Computed values

According to DFT (r2SCAN), the B–vacancy complex in Ti [P6_3/mmc] (equilibrium vacancies, 1 bar B2H6 + 1 bar H2, compound formation excluded) (remark: not checked against measurements; beyond the dilute limit, so only a formal value) has a common logarithm of the equilibrium B-to-host atom ratio in solid solution at 400 °C of 0.7 and a common logarithm of the equilibrium B-to-host atom ratio in solid solution at 800 °C of 3.0.

According to RPBE on rescaled r²SCAN geometries, B at an interstitial site (B_i) in RhSi [Pnma] (B2H6 and H2 partial pressures of 1 bar each, compound formation neglected) (remark: not checked against measurements; beyond the dilute limit, so only a formal value) has a common logarithm of the equilibrium B-to-host atom ratio in solid solution at 800 °C of -0.8.